FeMnSr2O6 in C2/m by DFT (r2SCAN) => ΔE_f -2.4 eV atom⁻¹
Fe7O9F3 in R3 by r²SCAN+U => ΔE_f -1.8 eV atom⁻¹
RhI3 in C2/m by r²SCAN+rVV10 => ΔE_f -0.4 eV atom⁻¹; vs observed: formation enthalpy -40 kcal/mol (298 K)
TiCs2Te3 in Cmcm by DFT (PBE) => ΔE_f -1.0 eV atom⁻¹
HgFeF6 in P-1 by DFT (r2SCAN) => ΔE_f -2.0 eV atom⁻¹
Ga2NiLi in Fm-3m by DFT (PBE) => ΔE_f -0.4 eV atom⁻¹
FeBaSi2O6 in I4/m by r²SCAN+U => ΔE_f -2.9 eV atom⁻¹
KCo3CrS5 in R3m by DFT (r2SCAN) => ΔE_f -0.8 eV atom⁻¹